{"compound": "amorphous In-Ga-Zn-O (In:Ga:Zn = 3:1:2)", "system": "In atom (bonded to 5 O; 2.73 Å from the defect) at an O vacancy (charge +2; the missing O was bonded to 3 In; nearest metals In at 2.1 Å, In at 2.2 Å, In at 2.6 Å, In at 2.7 Å and Zn at 3.6 Å)", "method": "r2SCAN", "remark": "such values missed their lab check, which had only other elements; a learned potential made the glass", "indium-115 quadrupolar coupling C_Q [MHz]": 119, "electric field gradient asymmetry parameter": 0.86}
{"compound": "amorphous InGaZnO4 (cooled at 3 K/ps)", "system": "In atom (bonded to 5 O; to 6 O without the defect; 2.51 Å from the defect) at an O vacancy (charge +2; the missing O was bonded to 1 In, 1 Ga and 2 Zn; nearest metals Zn at 2.2 Å, In at 2.5 Å, Ga at 2.7 Å, Zn at 3.0 Å and In at 3.5 Å)", "method": "HSE06 on r²SCAN geometries", "remark": "such values missed their lab check, which had only other elements; a learned potential made the glass; includes a lasting rearrangement of the glass", "indium-115 quadrupolar coupling C_Q [MHz]": -367}
{"compound": "amorphous In-Ga-Zn-O (In:Ga:Zn = 2:1:2)", "system": "In atom (bonded to 6 O at 2.10 to 2.60 Å), defect-free, quenched sample 2", "method": "LAK on r²SCAN geometries", "remark": "such values missed their lab check, which had only other elements; a learned potential made the glass; the sign means little, as η is near 1", "indium-115 quadrupolar coupling C_Q [MHz]": 185}
{"compound": "indium zinc oxide (amorphous, 1 In per 1 Zn)", "system": "In atom (bonded to 5 O at 2.05 to 2.34 Å), defect-free, quenched sample 1", "method": "r2SCAN", "remark": "such values missed their lab check, which had only other elements; a learned potential made the glass", "indium-115 quadrupolar coupling C_Q [MHz]": -284, "electric field gradient asymmetry parameter": 0.33}
{"compound": "amorphous In-Ga-Zn-O (In:Ga:Zn = 4:1:1)", "system": "In atom (bonded to 6 O; to 5 O without the defect; 3.32 Å from the defect) at an O vacancy (charge +2; the missing O was bonded to 3 In and 1 Zn; nearest metals In at 2.4 Å, In at 2.6 Å, Zn at 2.6 Å, In at 2.7 Å and In at 3.3 Å)", "method": "HSE06 on r²SCAN geometries", "remark": "such values missed their lab check, which had only other elements; a learned potential made the glass", "indium-115 quadrupolar coupling C_Q [MHz]": 236}
{"compound": "amorphous In-Zn oxide (In:Zn = 2:1)", "system": "In atom (bonded to 6 O; 3.80 Å from the defect) at an O vacancy holding one H (charge +1; as H on metal; the missing O was bonded to 3 In; nearest metals In at 2.0 Å, In at 2.1 Å, In at 2.8 Å, In at 3.3 Å and In at 3.7 Å)", "method": "r2SCAN", "remark": "such values missed their lab check, which had only other elements; a learned potential made the glass", "indium-115 quadrupolar coupling C_Q [MHz]": -291, "electric field gradient asymmetry parameter": 0.51}
{"compound": "amorphous In-Ga-Zn-O (In:Ga:Zn = 3:1:1)", "system": "In atom (bonded to 5 O; 3.78 Å from the defect) at an O vacancy holding two H (charge +2; as one H on metal and a hydroxyl; the missing O was bonded to 1 In and 3 Zn; nearest metals In at 2.0 Å, Zn at 2.1 Å, Zn at 2.3 Å, Zn at 2.8 Å and Zn at 3.1 Å)", "method": "HSE06 on r²SCAN geometries", "remark": "such values missed their lab check, which had only other elements; a learned potential made the glass", "indium-115 quadrupolar coupling C_Q [MHz]": 165}
{"compound": "amorphous In-Ga oxide (In:Ga = 3:1)", "system": "In atom (bonded to 5 O at 2.06 to 2.26 Å), defect-free, quenched sample 4", "method": "HSE06 on r²SCAN geometries", "remark": "such values missed their lab check, which had only other elements; a learned potential made the glass", "indium-115 quadrupolar coupling C_Q [MHz]": -201}